LuSi (space group Cmcm), using the HfSi cell parameters
functional: optB88-vdW
density of states within about 0.2 eV of the Fermi energy: 0.568 states/eV per atom